We ran r2SCAN+rVV10 on chromium(II) chloride (No. 58) and found that its net spin moment is 0.00 μB per atom.
We ran r2SCAN+U on V2SiO4 (No. 62) (remark: the magnetic order is undecided) and found that its net spin moment is 0.00 μB per atom.